DFT results

free-standing HfO2 slab (parent phase: monoclinic P21/c, orientation: (111), cation layers: 8), 4 O per face in a 49 Å² surface unit cell, each replaced with 2 F
functional: r2SCAN on r2SCAN+rVV10 geometries
remark: not checked against measurements
surface energy γ (mean of both faces, relative to the crystal and free HF and H2O at 0 K): -0.86 J m-2
energy with respect to the bulk monoclinic (P21/c) phase and isolated HF and H2O molecules at 0 K: -163.2 meV per cation
E_sub per substitution of 2 F for one O on the pristine slab, using HF and producing H2O (negative when energetically favoured): -1.780 eV
magnitude of the vacuum-level offset between the two faces: 0.00 eV